Computed values

P on Si's site with added H near the interface of Si4O5N2 on Si(001), 3.5 Å into the Si from interface 1 / HSE06 (remark: one site in one model; its depth differs with its charge; not checked against measurements) / passivation reaction energy ΔEr (products minus reactants, H2 molecules as the atom reservoir, EF at mid-gap of Si): 0.70 eV